crystal  case  method  remark  isotropic hyperfine coupling constant of ⁶⁷Zn [MHz]  Zn-67 anisotropic HFCC A_dip (A∥ = A_iso + 2A_dip) [MHz]
zinc oxide  Li–Na defect pair (Li(Zn)–Na(Zn)), charge -1, spin 1/2, about C1 symmetry, nucleus: Zn with 4 O at 1.95 to 1.99 Å, 1.99 Å from the atom with the most spin  DFT-HSE06  the isotropic part lacks core polarization  -18.9  -1.81